{"formula": "acid hydrolysis of the Ge–Si bond in the SiGe cluster model GeH3-SiH3 by aqueous H3O⁺", "case": "+3 explicit H2O, [etchant] = 1 mol/L, alternative to the lowest-barrier path, dissociative", "xc": "ωB97M-V/C-PCM//B3LYP-D4", "remark": "this method missed its lab check; rough, as a constrained structure stands in for a saddle; ωB97M-V's barriers for Ge and SiGe are far above those from measured etch rates", "Gibbs energy barrier at 25 °C (largest rise from the reactants or any minimum reached first) [kJ/mol]": 212.6}
{"formula": "α-cristobalite SiO2(101) with 4.9 single silanols per nm²", "case": "band of the bend of OH bonded to Si (mixed with the Si-O stretch of OH bonded to Si; motion of the slab's own bonds; the lower in wavenumber of 2 such; one mode per cell) at the reacting site before the step Zn-O-H* + Hf(NMe2)4 → Zn-O-Hf(NMe2)3* + HNMe2 (earlier: ZnMe2 binds at O-H and loses Me as CH4, then H2O replaces the grafted group's Me with OH, releasing CH4), 1.6 nm² cell", "xc": "DFT (PBEsol)", "remark": "such values missed their lab check in r2SCAN+rVV10", "harmonic wavenumber [cm-1]": 981}
{"formula": "cubic yttrium oxide", "sg": "Ia-3", "case": "Fe_Y, charge +1, spin 2, on the Y site with 6 O at a mean 2.28 Å, about Ci symmetry, nucleus: O with 1 Fe at 1.94 Å and 3 Y at 2.39 to 2.42 Å, 1.94 Å from the atom with the most spin, mean of 2 alike", "xc": "HSE06 hybrid DFT", "net p spin on the atom (in its PAW sphere) [electrons]": -0.007}
{"formula": "amorphous In-Ga oxide (In:Ga = 1:5)", "case": "O atom (bonded to 3 Ga; 2.26 Å from the defect) at interstitial H (charge -1; as a hydroxyl; nearest metals Ga at 2.2 Å, Ga at 2.3 Å, Ga at 2.3 Å, Ga at 2.6 Å and Ga at 2.7 Å)", "xc": "r2SCAN meta-GGA", "remark": "not checked against measurements; a learned potential made the glass; metals trap two of the electrons, and in HSE06 such forms are almost never as stable as charge +1; includes a lasting rearrangement of the glass; without the cell's charged background, about 0.2 eV higher per unit of positive charge; with the core hole its sign may differ", "initial-state O 1s binding-energy shift (relative to its element's mean in the defect-free film) [eV]": -0.27, "initial-state O 1s binding-energy shift (relative to the same atom without the defect) [eV]": -0.25}